Q: What does SevenNet-0 (machine-learned potential) give for TaVIr₆Al₄ [#139] (ε_[001] = +1.2%, uniaxial) (remark: without LO-TO splitting)?
A: The highest Γ-point phonon frequency is 378 cm⁻¹.